Simulation summary

RbNaSn<sub>2</sub>P<sub>2</sub> (P-3m1, trigonal)
functional: rev-vdW-DF2
total magnetic moment per atom: 0.00 μB/atom

Ca<sub>4</sub>Pt<sub>3</sub> (P4/mmm, tetragonal)
functional: r2SCAN meta-GGA
total magnetic moment per atom: 0.00 μB/atom